| Crystal | Space group | Theory | Calculated band gap [eV] |
|---|---|---|---|
| CePtGe2 | Immm | DFT (r2SCAN) | 0.00 |